Computed values

Task: estimate the DFT (r2SCAN) result for an O atom (bonded to 2 In and 1 Ga; 3.88 Å from the defect) at an O vacancy holding one H (charge -1; as H on metal; the missing O was bonded to 3 Ga; nearest metals Ga at 1.6 Å, In at 2.2 Å, Ga at 2.3 Å, Ga at 2.9 Å and Ga at 3.4 Å) in amorphous In-Ga oxide (In:Ga = 1:2) (remark: such values missed their lab check; a learned potential made the glass; metals trap two of the electrons, and in HSE06 such forms are almost never as stable as charge +1).
Answer: ¹⁷O quadrupolar coupling constant C_Q 5.95 MHz and electric-field-gradient (EFG) asymmetry η 0.17

Q: What does rev-vdW-DF2 give for the band of the O-H stretch of OH bonded to Hf (one mode per cell) at the reacting site before the step O-H* + O-Hf(OH)3* → (O)2Hf(OH)2* + H2O (earlier: HfCl4 binds at O-H and loses Cl as HCl, then H2O replaces the grafted group's Cl with OH, releasing HCl (three times)) on hydroxylated monoclinic HfO2(-111) with terminal and bridging OH densities of 2.3 and 2.3 nm⁻² respectively (1.3 nm² per periodic cell) (remark: such values missed their lab check in r2SCAN+rVV10)?
A: The band position (harmonic approximation) is 3822 cm-1.

Q: What does harmonic transition-state theory on RPBE//rev-vdW-DF2 give for the reaction Ru(acac)2(CO)2* + O* → Ru(acac)2(CO)* + CO2* on Ru(10-11) (acac: acetylacetonate) (remark: the barrier may be far too high, as the path may not begin at the reactant's lowest pose; only an estimate, as no saddle converged)?
A: The log10 of the forward rate constant in s⁻¹ at 200 °C, per site at unit coverages is -3.2, the log10 of the forward rate constant in s⁻¹ at 300 °C, per site at unit coverages is -0.2, the log10 of the forward rate constant in s⁻¹ at 400 °C, per site at unit coverages is 1.9 and the log10 of the reverse rate constant in s⁻¹ at 300 °C, per site at unit coverages is 4.1.

Q: What does HSE06 on r2SCAN geometries give for cubic GaSb (F-43m) (uniaxial tension along [111] superimposed on a constant hydrostatic pressure of 8 GPa, other stress components relaxed, stress and strain relative to the hydrostatic state) (remark: not checked against measurements; a rough estimate, from a coarse k-mesh)?
A: The ideal tensile strength (ITS) estimate at the critical strain from r2SCAN is 18.6 GPa.